Calculated properties

Calculations on gaseous OsOF3⁺ (triplet, cation of: trifluorooxoosmium) with r2SCAN-D4//ωB97X-D3(BJ) yield an electronic energy of the singlet relative to the triplet of 0.26 eV. Calculations on O(i) in InGaZnO4 (IGZO) (space group P2/m) (cation-ordered structure, total magnetic moment 1 μB for q = -1 and 0 μB for q = -2) with HISS + one-dimensional multiphonon theory with HSE06 coupling (remark: one charge is never the lowest (negative U); from an extrapolated curve; other routes probably dominate; such values missed their lab check badly, and real capture can be far faster) yield a direct multiphonon capture cross-section at 300 K (hole capture at charge -2) of 3.9e-20 cm². Calculations on an O atom (bonded to 2 In and 2 Zn; 2.79 Å from the defect) at an O vacancy (charge +2; the missing O was bonded to 2 In and 2 Zn; nearest metals Zn at 1.8 Å, In at 2.3 Å, Zn at 2.9 Å, In at 2.9 Å and Zn at 3.2 Å) in amorphous oxide with a metal composition of In:Ga:Zn = 2:1:2 with DFT (r2SCAN) (remark: such values missed their lab check; a learned potential made the glass) yield a quadrupole coupling C_Q of ¹⁷O of -2.15 MHz and a field-gradient asymmetry η of 0.47. Calculations on the elementary step BH3* + F* → BH2* + HF* on Mo(321) with rev-vdW-DF2 (remark: not checked against measurements) yield a reaction energy (each species adsorbed separately) of 1.49 eV. Calculations on gaseous ZrI2 (name: zirconium diiodide) with PBE0-D3(BJ)//ωB97X-D3(BJ) (remark: not checked against measurements; a ground state's spin is unsure; probably a little low, as the bonds to iodine come out too short) yield an anion vertical detachment energy of 1.48 eV. With harmonic transition-state theory on r2SCAN+rVV10//rev-vdW-DF2, we obtain for the reaction C2* → 2 C* on Al-terminated γ-TiAl(110) (remark: the same calculation in rev-vdW-DF2 missed its lab check on barriers; the saddle has no imaginary mode on a rigid slab; the surface itself rearranges; the barrier may be too low, as DFT didn't follow the whole path; the slab's lower magnetic state isn't used) a log10 of the forward rate constant in s⁻¹ (200 °C) of 2.2, a log10 of the forward rate constant in s⁻¹ (300 °C) of 4.0, a log10 of the forward rate constant in s⁻¹ (400 °C) of 5.3 and a log10 of the backward rate constant in s⁻¹ (300 °C, per site at unit coverages) of -0.6. Calculations on the reaction AsH2C(CH3)3(g) → AsHC(CH3)3* + H* (dissociative adsorption) at the two atoms of one dimer (bare Si and bare Si) on otherwise hydrogen-covered silicon (001)-(2×1) surface (in-plane supercell area 2.36 nm²) with HSE06-D3(BJ)//r2SCAN+rVV10 with a ωB97M-V cluster correction (remark: r2SCAN+rVV10 missed its lab check on barriers) yield an activation barrier (from the adsorbed state) of 0.71 eV, a transition-state energy (relative to the separated reactants) of -0.64 eV and a reverse barrier of 2.20 eV. With B3LYP-D4/C-PCM with 12 explicit outer waters, we obtain for [Ce(NH2O)(H2O)6]²⁺ in aqueous solution (dodecahedral, doublet, ligand bound by 1 O on N and 1 amine N; ligand, in any protonation state: hydroxylamine) a mean bond length from Ce to the ligand's O on N of 2.341 Å, a mean bond length from Ce to the ligand's amine N of 2.538 Å, a mean bond length from Ce to water of 2.602 Å, a number of hydrogen bonds donated to the outer waters of 12 and a number of hydrogen bonds accepted from the outer waters of 6. Calculations on initially bare amorphous HfO2, after adsorbing 0.8 HBr per nm² (1.20 nm² cell) with r2SCAN+rVV10 (remark: one patch of a glass that a learned potential made) yield a shift of the vacuum level from the unmodified surface (against the potential deep in the slab) of 0.13 eV. With r2SCAN-D4//ωB97X-D3(BJ), we obtain for the gas-phase dissociative ionization e⁻ + CuCp(PMe3) → Cu(PMe3)⁺ + Cp + 2 e⁻ (remark: not checked against measurements) a thermochemical threshold energy at 0 K of 8.99 eV. Calculations on gaseous RhCp(CO)(PH3) (name: carbonyl(cyclopentadienyl)(phosphine)rhodium) with ωB97M-V//ωB97X-D3(BJ) yield a share of the extra electron's orbital in the relaxed anion that lies outside the free atoms' occupied shells of 5 % and a root-mean-square radius of the extra electron's orbital in the relaxed anion of 2.3 Å. Calculations on the gas-phase dissociative electron attachment e⁻ + W(NMe2) → W⁻ + NMe2 with r2SCAN-D4//ωB97X-D3(BJ) (remark: not checked against measurements) yield a thermochemical threshold energy at 0 K of 2.31 eV. Calculations on Ag on Ti's site in amorphous TiN (mean over sites) with DFT (r2SCAN) (remark: a learned potential made the glass) yield a Bader charge of Ag of 0.36 e, a Bader volume of Ag of 16.5 Å³, a magnetic moment of Ag of 0.0 μB and a distance from Ag to its nearest atom of 2.15 Å. With r2SCAN+rVV10, we obtain for the reaction HfCp2Me2 → Hf(C5H5)2Me* + Me* (HfCp2Me2 = bis(cyclopentadienyl)dimethylhafnium) at a full inhibitor layer of ethanol (bound by EtOH → C2H5O* + ½ H2; 6.7 per nm²) on bare W(110) (1.48 nm² cell) (remark: its electronic state is in doubt; the inhibitors move aside, over an unknown barrier) a Bader charge of the reacting W atom at the transition state of 0.43 e, a Bader charge of the reacting Hf atom at the transition state of 1.90 e and a Bader charge of the reacting C atom at the transition state of -0.37 e. Calculations on acetic acid adsorbed on 4H-SiC(0001), with one OH on each top Si atom (coverage 1.02 × 10¹⁴ cm⁻², molecular state) with HSE06-D3//r2SCAN+rVV10 (remark: not checked against measurements; an idealized termination) yield an adsorption energy (negative if bound) of -0.61 eV. With scalar-relativistic r2SCAN, we obtain for an isolated pair of neutral Br and Pb atoms (lowest electronic state found) an energy of the next electron configuration found above the lowest (0.35 Å apart) of 0.54 eV, an energy of the next electron configuration found above the lowest (0.4 Å apart) of 0.40 eV, an energy of the next electron configuration found above the lowest (0.45 Å apart) of 0.28 eV, an energy of the next electron configuration found above the lowest (0.5 Å apart) of 0.04 eV, an energy of the next electron configuration found above the lowest (0.6 Å apart) of 0.18 eV and an energy of the next electron configuration found above the lowest (0.7 Å apart) of 0.24 eV.